First-principles data

compound & case & theory & remark & transition level below conduction band (+2/0) [eV] & transition level above valence band (+2/0) [eV] \\
\hline
self-trapped holes (a peroxide at charge +2) in amorphous InGaZnO4 of low density (5.53 g/cm³) & on atoms within a few Å of an O site at the top of the valence band, originally bonded to Ga at 1.95 Å, Zn at 1.97 Å, Zn at 2.04 Å, Zn at 2.08 Å & hybrid DFT (HSE06) & a learned potential made the glass; not checked against measurements, and a related check on crystals missed; one site in one model & 1.30 & 1.09 \\